CaRh2GaSi in I4mm, no. 107, at 10 GPa / PET-OMat-S (machine-learned potential) / mean atomic volume 16.4 A^3/atom
Sn3S5Se in R3, no. 146 / r2SCAN+rVV10 / density ρ 4.640 g/cm3 / average nearest-neighbor distance 2.583 angstrom / unit cell dimension a 6.387 angstrom / c-axis lattice parameter 18.09 angstrom / average of the 6 shortest interatomic distances from the Sn site 2.595 angstrom
WMoSe4 in Cm / optPBE-vdW (remark: without LO-TO splitting) / highest phonon wavenumber at q = 0 (without LO–TO splitting) 323 cm-1
Ag2Ga2TeS3 in C2, no. 5 / LDA / calculated direct gap Eg,dir 0.676 eV
HfTiSi in P4/nmm / HSE06 / D(E) averaged from about 0.2 eV below to about 0.2 eV above EF 0.655 states/eV per atom
indium nitride, uniaxial strain ε = +1.5% along [1-100] / PBEsol on HSE06 bands + spin-orbit coupling / electron mobility averaged over all directions at room temperature 5999 cm²/(V s) / longitudinal electron mobility (parallel to stress, 300 K) 6044 cm²/(V s) / average electron mobility perpendicular to the stress at room temperature 5976 cm²/(V s) / p-type carrier mobility at room temperature (orientational average) 76.88 cm²/(V s) / hole mobility along the stress direction at room temperature 45.77 cm²/(V s) / μp (⊥ stress, avg., 300 K) 92.44 cm²/(V s); vs experimental value: unstrained InN (P63mc): electron mobility = 3100 cm²/(V s) (300 K); unstrained InN (wurtzite, P63mc): hole mobility = 30 cm²/(V s) (300 K)
YCo2SiP in I4mm, no. 107 / PBEsol (remark: without LO-TO splitting) / highest phonon wavenumber at q = 0 (without LO–TO splitting) 398 cm-1
RuNi7 in Fm-3m, no. 225 / OFR2 / D(E) averaged from about 0.2 eV below to about 0.2 eV above EF 1.588 states/eV per atom / spin polarization near the Fermi level -47.59 % / largest atomic spin magnetic moment 0.860 μB